DFT results

At the DFT-HSE06 level, Sr on Hf's site in monoclinic HfO2 (space group P21/c) (net spin 2 μB at charge +2 and 1 μB at charge +1, in a metastable form at charge +2) (remark: from an extrapolated curve; such values missed their lab check) shows a Franck–Condon relaxation energy in charge state +2 after a vertical transition from charge state +1 of 1.16 eV and an electron–phonon coupling strength (Huang–Rhys factor) in charge state +2, from the geometry of charge state +1 of 40.
According to DD-r2SCAN, substitutional Ir on the Si site in low quartz (silica) (total magnetic moment 3 μB for q = 0 and 2 μB for q = -1, metastable configuration at q = -1) (remark: such values missed their lab check) has a Franck–Condon relaxation energy in charge state 0 after a vertical transition from charge state -1 of 1.09 eV, an electron–phonon coupling strength (Huang–Rhys factor) in charge state 0, from the geometry of charge state -1 of 33, an energy of the effective phonon mode at charge 0, 1D configuration coordinate for the 0/-1 transition of 25 meV, a Franck–Condon relaxation energy in charge state -1 after a vertical transition from charge state 0 of 1.06 eV, an electron–phonon coupling strength (Huang–Rhys factor) in charge state -1, from the geometry of charge state 0 of 31 and an energy of the effective phonon mode at charge -1, 1D configuration coordinate for the 0/-1 transition of 26 meV.
According to DFT-HSE06, substitutional Pb on the Ga site in wurtzite gallium nitride (total spin moment of 0 μB in the +1 charge state and 1 μB in the 0 charge state) (remark: from an extrapolated curve; such values missed their lab check) has a Franck–Condon relaxation energy in charge state 0 after a vertical transition from charge state +1 of 0.62 eV and an electron–phonon coupling strength (Huang–Rhys factor) in charge state 0, from the geometry of charge state +1 of 10.
At the DD-r2SCAN level, B on Si's site next to interstitial H in beta-Si3N4 (space group P63/m) (net spin 1 μB at charge -1 and 0 μB at charge -2, in a metastable form at charge -1) (remark: it has rearranged away from the named sites; one charge is never the lowest (negative U); the pair isn't bound at some charges; such values missed their lab check) shows a Franck–Condon relaxation energy in charge state -1 after a vertical transition from charge state -2 of 0.94 eV, an electron–phonon coupling strength (Huang–Rhys factor) in charge state -1, from the geometry of charge state -2 of 11, an energy of the effective phonon mode at charge -1, 1D configuration coordinate for the -1/-2 transition of 76 meV, a Franck–Condon relaxation energy in charge state -2 after a vertical transition from charge state -1 of 1.01 eV, an electron–phonon coupling strength (Huang–Rhys factor) in charge state -2, from the geometry of charge state -1 of 11 and an energy of the effective phonon mode at charge -2, 1D configuration coordinate for the -1/-2 transition of 85 meV.
According to DFT-r2SCAN, interstitial N in 4H-SiC (space group P63mc) (net spin 0 μB at charge +1 and 1 μB at charge 0) (remark: such values missed their lab check) has a Franck–Condon relaxation energy in charge state +1 after a vertical transition from charge state 0 of 0.39 eV, an electron–phonon coupling strength (Huang–Rhys factor) in charge state +1, from the geometry of charge state 0 of 5.1, an energy of the effective phonon mode at charge +1, 1D configuration coordinate for the +1/0 transition of 68 meV, a Franck–Condon relaxation energy in charge state 0 after a vertical transition from charge state +1 of 0.43 eV, an electron–phonon coupling strength (Huang–Rhys factor) in charge state 0, from the geometry of charge state +1 of 5.4 and an energy of the effective phonon mode at charge 0, 1D configuration coordinate for the +1/0 transition of 73 meV.
At the DFT-HSE06 level, interstitial Rh in alpha-Al2O3 (space group R-3c) (net spin 1 μB at charge 0 and 0 μB at charge -1) (remark: such values missed their lab check) shows a Franck–Condon relaxation energy in charge state 0 after a vertical transition from charge state -1 of 1.98 eV and a Franck–Condon relaxation energy in charge state -1 after a vertical transition from charge state 0 of 1.85 eV.
At the DFT-HSE06 level, Ag on Si's site next to interstitial H in diamond cubic Si (space group Fd-3m) (net spin 1 μB at charge -1 and 0 μB at charge -2) (remark: one charge would lose its carrier to a band; this level is far from its measurements; such values missed their lab check) shows a Franck–Condon relaxation energy in charge state -1 after a vertical transition from charge state -2 of 0.11 eV, an electron–phonon coupling strength (Huang–Rhys factor) in charge state -1, from the geometry of charge state -2 of 5.7, an energy of the effective phonon mode at charge -1, 1D configuration coordinate for the -1/-2 transition of 20 meV, a Franck–Condon relaxation energy in charge state -2 after a vertical transition from charge state -1 of 0.11 eV, an electron–phonon coupling strength (Huang–Rhys factor) in charge state -2, from the geometry of charge state -1 of 5.5 and an energy of the effective phonon mode at charge -2, 1D configuration coordinate for the -1/-2 transition of 20 meV.
At the HISS level, substitutional Cu on the Hf site in ordered Hf$_{0.5}$Zr$_{0.5}$O$_{2}$ (space group Pc, no. 7) (total spin moment of 2 μB in the -1 charge state and 1 μB in the -2 charge state) (remark: such values missed their lab check) shows a Franck–Condon relaxation energy in charge state -1 after a vertical transition from charge state -2 of 1.06 eV, an electron–phonon coupling strength (Huang–Rhys factor) in charge state -1, from the geometry of charge state -2 of 20, an energy of the effective phonon mode at charge -1, 1D configuration coordinate for the -1/-2 transition of 48 meV, a Franck–Condon relaxation energy in charge state -2 after a vertical transition from charge state -1 of 1.11 eV, an electron–phonon coupling strength (Huang–Rhys factor) in charge state -2, from the geometry of charge state -1 of 24 and an energy of the effective phonon mode at charge -2, 1D configuration coordinate for the -1/-2 transition of 41 meV.
According to DFT-r2SCAN, Cr on Ga's site in InGaZnO4 (space group P2/m) (with its cations ordered, net spin 2 μB at charge +1 and 3 μB at charge 0) (remark: from an extrapolated curve; such values missed their lab check) has a Franck–Condon relaxation energy in charge state 0 after a vertical transition from charge state +1 of 1.02 eV and an electron–phonon coupling strength (Huang–Rhys factor) in charge state 0, from the geometry of charge state +1 of 29.